DFT results

Calculations on an In atom (bonded to 5 O; 3.80 Å from the defect) at an O vacancy holding one H (charge +1; as H on metal; the missing O was bonded to 1 In, 1 Ga and 2 Zn; nearest metals Ga at 1.9 Å, Zn at 2.3 Å, In at 2.5 Å, Zn at 2.6 Å and Ga at 3.2 Å) in amorphous In-Ga-Zn-O (In:Ga:Zn = 3:2:1) with r2SCAN (remark: such values missed their lab check, which had only other elements; a learned potential made the glass; includes a lasting rearrangement of the glass) yield a C_Q(¹¹⁵In) of 170 MHz and a quadrupolar asymmetry of 0.77. With r2SCAN, we obtain for an In atom (bonded to 7 O at 2.15 to 2.46 Å) in a-In-Ga-O (cation ratio In:Ga = 3:1) (defect-free quenched configuration #7) (remark: such values missed their lab check, which had only other elements; a learned potential made the glass) a C_Q(¹¹⁵In) of 149 MHz and a quadrupolar asymmetry of 0.79. With r2SCAN, we obtain for an In atom (bonded to 5 O; 3.49 Å from the defect) at interstitial H (charge -1; as H on metal; nearest metals In at 1.9 Å, In at 1.9 Å, In at 3.2 Å, In at 3.2 Å and In at 3.5 Å) in amorphous In-Zn oxide (In:Zn = 5:1) (remark: such values missed their lab check, which had only other elements; a learned potential made the glass; usually not the lowest form at this charge; includes a lasting rearrangement of the glass) a C_Q(¹¹⁵In) of -296 MHz and a quadrupolar asymmetry of 0.62. Calculations on an In atom (bonded to 6 O; 3.91 Å from the defect) at interstitial H (charge -1; as a hydroxyl; nearest metals Zn at 2.2 Å, In at 2.4 Å, In at 2.6 Å, In at 2.8 Å and Ga at 3.3 Å) in amorphous In-Ga-Zn-O (In:Ga:Zn = 2:3:1) with r2SCAN (remark: such values missed their lab check, which had only other elements; a learned potential made the glass; metals trap two of the electrons, and in HSE06 such forms are almost never as stable as charge +1) yield a C_Q(¹¹⁵In) of -156 MHz and a quadrupolar asymmetry of 0.21. With LAK on r2SCAN geometries, we obtain for an In atom (bonded to 6 O; 3.56 Å from the defect) at an O vacancy (charge 0; the missing O was bonded to 2 In and 1 Ga; nearest metals In at 1.6 Å, Ga at 1.7 Å, In at 2.6 Å, In at 3.3 Å and In at 3.6 Å) in amorphous In-Ga oxide (In:Ga = 2:1) (remark: such values missed their lab check, which had only other elements; a learned potential made the glass) a C_Q(¹¹⁵In) of 53 MHz. With r2SCAN, we obtain for an In atom (bonded to 6 O; 3.63 Å from the defect) at interstitial H (charge -1; as H on metal; nearest metals In at 1.9 Å, In at 2.0 Å, Ga at 3.2 Å, Ga at 3.2 Å and In at 3.5 Å) in a-In-Ga-O (cation ratio In:Ga = 1:2) (remark: such values missed their lab check, which had only other elements; a learned potential made the glass; usually not the lowest form at this charge; includes a lasting rearrangement of the glass) a C_Q(¹¹⁵In) of -167 MHz and a quadrupolar asymmetry of 0.65. Calculations on an In atom (bonded to 5 O; 3.60 Å from the defect) at interstitial H (charge -1; as H on metal; nearest metals Zn at 1.6 Å, In at 1.8 Å, Zn at 2.3 Å, Zn at 3.3 Å and In at 3.4 Å) in a-In-Zn-O (cation ratio In:Zn = 1:2) with r2SCAN (remark: such values missed their lab check, which had only other elements; a learned potential made the glass; usually not the lowest form at this charge; the sign means little, as η is near 1) yield a C_Q(¹¹⁵In) of -141 MHz and a quadrupolar asymmetry of 0.98. Calculations on an In atom (with a share of the trapped electrons; neighbours O at 2.15, 2.20, 2.22, 2.32 and 2.48 Å; nearest metal In at 2.82 Å; 3.98 Å from the defect) at interstitial H (charge -1; as a hydroxyl; nearest metals In at 2.5 Å, In at 2.6 Å, In at 2.7 Å, In at 2.8 Å and In at 2.9 Å) in amorphous In₂O₃ (a-In₂O₃) with LAK on r2SCAN geometries (remark: such values missed their lab check, which had only other elements; a learned potential made the glass; it may ionize in a larger cell; metals trap two of the electrons, and in HSE06 such forms are almost never as stable as charge +1; includes a lasting rearrangement of the glass) yield a C_Q(¹¹⁵In) of 301 MHz and a quadrupolar asymmetry of 0.82.